Calculated properties

Task: estimate the r2SCAN+rVV10 result for the etch step *TaBr + *Br → TaBr2(g) (the Ta is an adatom, and takes Br from the terrace) on Ta(110) with 0.8 Br per nm² on its terrace (1.23 nm² cell) (remark: not checked against measurements).
Answer: barrier height 0.69 eV and reverse reaction barrier with the products still adsorbed 0.35 eV